Simulation summary

B on Si's site next to Ga on Si's site in diamond cubic Si in Fd-3m (charge -1, spin 1/2, about C3v symmetry, nucleus: Si with 4 Si at 2.36 to 2.37 Å, 6.08 Å from the atom with the most spin, mean of 3 alike) was studied in r2SCAN on HSE06 geometries (remark: probably depends on the cell's size), where its net spin within the atom's Voronoi cell equals 0.020 electrons.